monoclinic Ca2CrO6Sb [P2_1/m] (at 600 K) was studied in r²SCAN+U, where its frequency ω at which the normalized cumulative κ_L reaches 50% equals 84 1/cm and its frequency ω at which the normalized cumulative κ_L reaches 90% equals 288 1/cm.
monoclinic N2Sc4Se3 [C2/m] (at 300 K) was studied in DFT (r2SCAN), where its κ_lat (a axis) equals 4.5 W/m-K, its κ_L along b equals 6.6 W/m-K and its lattice thermal conductivity along the c axis equals 4.8 W/m-K.